Compound	Symmetry	Case	Method	Remark	Result	experimental value
AlP	P6₃mc, hexagonal	on the lattice of AlAs	LDA	-	lowest zone-center optical phonon frequency (negative if imaginary) 114.6 cm-1; ⟨ε∞⟩ 8.690	unstrained AlP (F-43m): electronic permittivity 7.54
double perovskite Cs₂CuBiCl₆	Fm-3m, cubic	at 2 GPa	GLLB-SC	-	calculated band gap Eg 2.32 eV	-
TaNbO5	I4mm	at 6 GPa	GGA-PBEsol	-	change in cell volume -3.852 %	-
WMoS₂Te₂	-	ultrathin sheet	r²SCAN	-	CBM effective mass 0.46 m_e	-
MgFeO₃	R-3, rhombohedral	+2% biaxial strain in the (0001) plane	GGA-PBEsol	-	spin polarization near EF -100 %; maximum local spin moment 1.719 μB	-
Co₃NiCu₃Hg	P-6m2, hexagonal	-	GGA-PBEsol	-	density 10.82 g/cc; ⟨dNN⟩ 2.485 Å; a-axis length 5.132 Å; cell parameter along the c axis 4.216 Å; average distance from the Hg site to its 12 nearest neighbors 2.594 Å	-
cubic HfO2	Fm-3m	-	GGA-PBEsol	doubtful	total energy with respect to the anatase phase 30.27 meV per atom	-
Zr₃Si₃P₈	P-6, hexagonal	-	GGA-PBEsol	-	atomic volume 18.7 Å³ per atom	-
PbCdSSe	P3m1	-	r²SCAN	-	atomic volume 25.0 Å³ per atom	-
CoAu₃AgCd₃	P4mm, tetragonal	-	WC	-	net spin moment 0.17 μB/atom	-
Li₂H₂OS	Pm, monoclinic	-	vdW-DF-cx	doubtful	reciprocal of the direction-averaged inverse hole effective mass 0.807 m_e	-
ScYO₃	R3c, rhombohedral	-	HSEsol	-	calculated Eg^dir 6.221 eV	-
NaLaZr₂O₆	P4/mmm, tetragonal	-	r²SCAN	doubtful	CBM effective mass 0.63 m_e	-
Na₂CoNiO₄	P-3m1, trigonal	-	GGA-PBE	-	a-axis length 2.953 Å; cell parameter along the c axis 10.53 Å; density 4.750 g/cc; ⟨dNN⟩ 2.070 Å	-
CoPd₂Ni	Cmmm, orthorhombic	-	GGA-PBE	-	calculated band gap Eg 0.00 eV	-
K3BaSe2I	P4/mmm	on the lattice of K3BaSe2Br	GGA-PBEsol	-	⟨dNN⟩ 3.230 Å; average distance from the I site to its 6 nearest neighbors 3.249 Å	-
MnCoPtNi	Pmmm, orthorhombic	+1.5% biaxial strain in the (001) plane	LDA	doubtful	atomic volume 11.7 Å³ per atom	-
AgBiPBr	Pm, monoclinic	at 1.5 GPa	GGA-PBE	-	atomic volume 24.4 Å³ per atom	-
GeSiCSn	Pmn2₁, orthorhombic	-1% uniaxial strain along [001]	LDA	-	elastic strain energy 0.751 meV per atom; uniaxial stress (tension positive) -1.362 GPa	-
TiN	-	-	LDA	-	density of electronic states g(E) within roughly 0.2 eV on either side of the Fermi level 0.394 states/eV per atom; ⟨vF⟩ 7.426 10⁵ m/s	-
Pb2SeTe	P3m1	-	WC	-	atomic volume 38.5 Å³ per atom	-
SnSi2O6	C2	-	PET-MAD-S 1.6 (machine-learned potential)	-	atomic volume 14.3 Å³ per atom	-
InGaS2	-	sheet	HSE06@PBE	doubtful	E_vac − E_CBM 4.14 eV	-
CrMoN₂	P3m1, trigonal	-	PET-OMat-S (machine-learned potential)	without LO-TO splitting	maximum zone-center phonon frequency (no LO-TO splitting) 678 cm-1	-
W₂Mo₂S₅Se₃	-	ultrathin sheet, +3.6% uniaxial strain in its plane, at right angles to a shortest lattice vector, other dimensions held	MS2	doubtful	ionization potential 5.39 eV	-
GeSi₂O₆	C2, monoclinic	+0.8% biaxial strain in the (001) plane	GGA-PBE	-	calculated Eg^dir 4.730 eV	-
AlBNP	P-6m2, hexagonal	+2% uniaxial strain along [11-20]	PET-OMat-S+D3(BJ) (machine-learned potential)	-	atomic volume 14.2 Å³ per atom	-
ordered Mg₀.₄Zn₀.₆O	R3m, rhombohedral	-1% biaxial strain in the (10-10) plane	rigid-ion Morse (force field)	-	elastic strain energy 1.217 meV per atom; mean in-plane stress σ∥ (positive = tensile) -1.638 GPa	-
3C-BaRuO₃	-	-	LDA	doubtful	density of electronic states g(E) within roughly 0.2 eV on either side of the Fermi level 1.005 states/eV per atom; G_VRH 79.50 GPa; aggregate Young's modulus Y (VRH) 210.9 GPa; elastic stiffness constant C11 276.9 GPa; elastic stiffness constant C12 166.0 GPa; elastic stiffness constant C44 101.2 GPa	-
GeSi₅	P3m1, trigonal	-	GGA-PBEsol	-	compression modulus 90 GPa	-
Mn₂Fe₃	Fmmm, orthorhombic	-3.6% biaxial strain in the (001) plane	GGA-PBEsol	-	atomic volume 10.2 Å³ per atom	-
AuAlI₄	C2/m, monoclinic	at 3 GPa	PBE+D3(BJ)	-	atomic volume 29.5 Å³ per atom	-